Within HSE, K$_2$OsF$_6$ in #164 is found to have a calculated E$_g$ of 2.3 eV. Within r²SCAN, Y$_5$ZrAl$_3$Si$_6$ in #44 is found to have a mean E$_{vac}$ for a set of vacancies of 2.11 eV. Within HSE, Cu$_2$HgSnSe$_3$S in #8 is found to have a calculated E$_g$ of 0.4 eV. YBi$_3$O$_6$ in #121 was studied in r²SCAN, where its modulus of rigidity (G) equals 34 GPa and its Young's modulus of elasticity equals 86 GPa. Within r2SCAN+U, SrLaScTiO6 in Pc is found to have a volume of 13 Å^3/atom. BiGaWO6 in P31c was studied in r²SCAN, where its high-frequency dielectric constant ε$_∞$ (r2SCAN) equals 5.27. Bi$_4$W$_2$TeO$_{15}$ in #15 was studied in r2SCAN+U (remark: the crystal is unstable), where its reaction energy for O$_2$ evolution equals 1.55 eV per molecule. BiAlO4 in Cmmm was studied in r2SCAN+rVV10, where its E$_{form}$ equals -1.9 eV per atom.